DFT results

ScHfRuCu (No. 216) by AM05 → atomic volume 16.3 Å^3/atom
BSe (P-3m1) by RPA@r²SCAN → relative energy E_rel (reference: R-3m structure) 6.13 meV atom⁻¹